Calculated properties

GGA-PBEsol predicts that the (311) surface of cubic cuprous oxide (Cu$_{2}$O) in Pn$\bar{3}$m, No. 224 (3.8 Å film) has an electron affinity (EA) of 4.52 eV. When Cu2O (cuprite, Pn-3m) is measured, the electron affinity is 3.3 eV (approximate).

PET-OMAD-S (machine-learned potential) predicts that the (10$\bar{1}$0) surface of hexagonal ZnPt$_{2}$Sc in P6$_{3}$/mmc, No. 194 (11.1 Å film) has a surface energy σ of 1.99 J/m2.